First-principles data

Calculations on BeZn4Se5 (R3m, #160) with r2SCAN+D3(BJ)-ATM yield a formation energy from the elements of -0.83 eV per atom.